Calculated properties

1. willemite-II trisilicon tetranitride (I4̄3d): TASK calculated E_g,dir^TASK − E_g,fund^TASK 0.20 eV
2. monoclinic CsKIn₂Sb₈ (P2), temperature: 300: r2SCAN+rVV10 phonon thermal conductivity along the c axis at room temperature from r2SCAN Boltzmann transport calculations 0.27 W/(m K)
3. tetragonal AgScTe₂ (P4̄2₁m): strained cells' stresses (r2SCAN) longitudinal elastic constant c_l (input to AMSET) 83 GPa
4. trigonal Ge₂Te₃(0001) surface (P3̄1m): r2SCAN+rVV10 surface energy σ 0.1 J/m2
5. hexagonal Ta₂AuC (P6₃/mmc): GGA-PBEsol density 16.38 g/cm3, signed distance to the hull of all other phases (positive above) -6 meV/atom, density of states at the Fermi level 0.47 per eV per atom
6. RnF2 (P63/mmc): HSE06+D3 formation energy from the elements -0.8 eV per atom
7. orthorhombic SiB₄O₈ (Pba2), temperature: 300: r2SCAN meta-GGA largest principal value of the r2SCAN BTE lattice thermal conductivity tensor at room temperature 53.47 W/(m K), average lattice thermal conductivity κ_L at room temperature without isotope scattering (Boltzmann transport equation, r2SCAN) 50.96 W/(m K), 4-phonon to total scattering rate ratio for heat-carrying modes (phonon BTE, r2SCAN, 300 K) 4.8 %, phonon mean free path at 50% cumulative lattice thermal conductivity at room temperature (BTE, r2SCAN) 209.6 nm, κ_lat along the a axis at room temperature from the phonon Boltzmann equation in r2SCAN 53.47 W/(m K), BTE-calculated b-direction phonon thermal conductivity κ_ph at room temperature in r2SCAN 49.45 W/(m K)
8. orthorhombic CsGaSb₂ (Pna2₁): r2SCAN+rVV10 mean atomic volume 37 Å³ per atom